DFT results

With HSE06, we obtain for the (001) surface of Rb2MoO2S2 (C2/c) (8.4 Å film) an E_surf of 0.1 J m-2.

Calculations on the Ag2 La6 Zn1 (10-10) surface (P-3m1, #164) (14.1 Å slab) with HSE06 (remark: doubtful: it includes the strain energy of another functional's geometry) yield an E_surf of 0.7 J m-2.

With PBEsol, we obtain for the C2 Y3 (11-20) surface (P-3m1, #164) (5.4 Å slab) an E_surf of 1.7 J m-2.

With HSE06, we obtain for the Au1 Hf1 In1 (11-20) surface (P-6m2, #187) (4.7 Å slab) (remark: doubtful: it includes the strain energy of another functional's geometry) an E_surf of 1.2 J m-2.

Calculations on the (10-10) surface of Sr2CdO3 (P-3m1) (15.4 Å film) with HSE06 (remark: doubtful: the cells may differ in a second way, such as a distortion that only some of them made, so their differences needn't come from the stated change) yield an E_surf of 1.2 J m-2.

Calculations on the Bi1 Fr1 Pb1 (010) surface (Imm2, #44) (10.8 Å slab) with MS1 (remark: doubtful: it includes the strain energy of another functional's geometry) yield an E_surf of 0.2 J m-2.

With HSE06, we obtain for the Co1 Ga1 Mn1 Nb1 (110) surface (F-43m, #216) (4.2 Å slab) (remark: doubtful: it includes the strain energy of another functional's geometry) an E_surf of 1.2 J m-2.

Calculations on the Al5 Ba1 Pd2 (010) surface (Immm, #71) (14.6 Å slab) with r2SCAN+SOC (remark: doubtful: it includes the strain energy of another functional's geometry) yield an E_surf of 1.1 J m-2.